Computed values

Ge5 Si1 (#12), (001) surface, 10.2 Å thick hydrogen-passivated film by GGA-PBEsol => ionization potential 4.64 eV
Ru1 Se1 Te1 (#14) by GGA-PBEsol => formation enthalpy -0.39 eV/atom
Ag7 Al1 Au3 (#143), neutral vacant Au site, 33-site supercell by r²SCAN => average outward displacement of the defect's nearest neighbors -0.048 Å, largest host-atom relaxation distance 0.109 Å
B4 La3 (#71), (100) surface, 4.8 Å slab by r²SCAN => surface energy σ 1.41 J/m^2
Cu1 In1 Mg2 S4 (#121) by GGA-PBEsol => calculated direct band gap 1.116 eV
CdI2-type ZrTe₂, substitutional Y impurity at the Zr site, 1 out of 9 by LDA => density of electronic states g(E) within roughly 0.4 eV on either side of the Fermi level 0.289 states/eV per atom
Pt3Ag2 (P-3m1) by r2SCAN+rVV10 => density of electronic states g(E) within roughly 0.4 eV on either side of the Fermi level 0.762 states/eV per atom
CdCuBi4S8 (C2/m) by r²SCAN => mean atomic volume 24.2 Å³/atom
Ti2As (Pnma), (001) surface, 4.1 Å film by r2SCAN+SOC => density of electronic states g(E) within roughly 0.2 eV on either side of the Fermi level 1.234 states/eV per atom
Ca1 O4 W1 (#15), substitutional Lu impurity at the Ca site, 1 out of 4 by r²SCAN (remark: doubtful) => a 7.310 Å, lattice parameter b 11.18 Å, length of lattice vector c 5.171 Å, relative change in volume per atom -2.664 %
CrSbSe (P213), neutral Sb-on-Se antisite, 24-atom cell by GGA-PBEsol (remark: doubtful: the moment doesn't fit the electron count, so bands are partly filled on this k-mesh) => M_tot per cell 24.04 μ_B, largest local magnetic moment (spin contribution) 2.922 μ_B
Ba10 Br2 O13 Sr5 (#1), two widely spaced dopants by GGA-PBEsol => pair binding energy (negative = bound) 0.186 eV
N1 Sc1 Sn1 Ti1 (#164) by BEEF-vdW => density of electronic states g(E) within roughly 0.4 eV on either side of the Fermi level 0.511 states/eV per atom
Cu2 La1 Ni3 (#191), neutral vacant Cu site, 36-site supercell by HSE => density of electronic states g(E) within roughly 0.4 eV on either side of the Fermi level 0.350 states/eV per atom
Bi3 Cs4 Tl1 (#25), neutral vacant Bi site (site 2 of 3), 32-site supercell by BLYP => density of electronic states g(E) within roughly 0.4 eV on either side of the Fermi level 0.524 states/eV per atom
Ba2 O8 Sn3 (#12), (110) surface, 5.7 Å slab by HSE => calculated direct band gap 3.715 eV
FrRbO4 (C2/m) by r²SCAN => a 7.820 Å, lattice parameter b 4.329 Å, length of lattice vector c 8.450 Å, ρ 4.792 g/cc, average distance from each atom to its closest neighbor 1.852 Å, angle between the a and c axes of the conventional cell 115.5 degrees
Cd4 Hg2 S3 Te3 (#1), neutral Te on the Cd site (site 2 of 4), 24-site supercell by GGA-PBEsol => M_tot per cell 0.001 μ_B, largest local magnetic moment (spin contribution) 0.000 μ_B
Cl2 Mg1 O8 (#14) by DD-PBE0 => calculated width of the largest electronic gap close to EF 10.81 eV, calculated electronic gap between occupied and empty levels 10.81 eV
Ta3WN4 (C2) by HSE => mean atomic volume 10.5 Å³/atom
Pb1 Sn2 Ti3 Zr3 (#189) by GGA-PBEsol => formation enthalpy -0.41 eV/atom
Fe1 I1 K2 O6 (#225) by GGA-PBEsol (remark: not the ground state; doubtful: the moment doesn't fit the electron count, so bands are partly filled on this k-mesh) => largest local magnetic moment (spin contribution) 3.777 μ_B
MnFe8Pt3 (P2/m), Ag substituting for Pt (next to 11 Fe and 1 Mn), 1 in 6 by GGA-PBEsol (remark: not the ground state) => substitution energy 1.56 eV
N5 Ta4 (#87), (100) surface, 13.6 Å slab by r2SCAN+SOC => work function 2.90 eV
Mo1 Ta3 (#225), neutral vacant Mo site, 32-site supercell by r²SCAN => average outward displacement of the defect's nearest neighbors -0.077 Å, largest host-atom relaxation distance 0.077 Å
Ni1 Ru4 Zr5 (#123), (101) surface, 9.5 Å slab by GGA-PBEsol => work function 3.76 eV
F6 K3 Zn1 (#87), substitutional Sr impurity at the K site (8-fold site), 1 out of 9 by GGA-PBEsol => density of electronic states g(E) within roughly 0.4 eV on either side of the Fermi level 0.544 states/eV per atom
La2 Pd1 Si3 (#69), neutral Si on the Pd site, 24-site supercell by HSE => density of electronic states g(E) within roughly 0.4 eV on either side of the Fermi level 0.297 states/eV per atom
Ag5 Cu1 (#38), (010) surface, 5.6 Å slab by HSE => density of electronic states g(E) within roughly 0.2 eV on either side of the Fermi level 0.309 states/eV per atom
K2NiF4-type Ba₂ZrO₄, substitutional Zn impurity at the Zr site, 1 out of 5 by r²SCAN => substitution energy 10.06 eV
AgF2 (Pbcn), (010) surface, 15.9 Å film by HISS+SOC (remark: doubtful: it includes the strain energy of another functional's geometry) => surface energy σ 0.86 J/m^2
Ge1 S1 Sn1 Te1 (#6) by r²SCAN => electron effective mass 0.31 m_0